{"formula": "CaCrO4", "sg": "I41/amd", "xc": "PBEsol, on the structure from r2SCAN+U, of the electrons alone, at long wavelengths", "n (PBEsol)": 1.907, "birefringence at the GGA-PBEsol level": 0.116}